First-principles data

SrPbSn2O6 in I-42m, tetragonal was studied in WC, where its theoretical E_g equals 1.60 eV. Within HSE06+D3(BJ), Ag2AsF8 in C2/m, monoclinic is found to have a theoretical E_g of 0.00 eV. Ir2Sn2SeS in Pc, monoclinic (+1.2% biaxial strain in the (010) plane) was studied in SCAN+rVV10, where its theoretical E_g equals 0.62 eV. Cd2Zn2SeTe3 in Fmm2, orthorhombic (Fmm2 order) was studied in GW (G₀W₀@HSE06), where its theoretical E_g equals 1.75 eV. Within LAK, Ir5Ni in Amm2, orthorhombic (at 2 GPa) is found to have a theoretical E_g of 0.00 eV. ZnNbF6 in Fm-3m, cubic (-0.5% biaxial strain in the (001) plane) was studied in GGA-PBEsol, where its theoretical E_g equals 0.00 eV. CsNa2SbSe4 in I-42m was studied in DD-r2SCANH, where its theoretical E_g equals 3.45 eV. Within GFN1-xTB (tight binding), Ti2S in P6_3/mmc, hexagonal is found to have a theoretical E_g of 0.00 eV. Experimentally, Ti2S (Pnnm) has a band gap of 0 eV (metallic, no gap).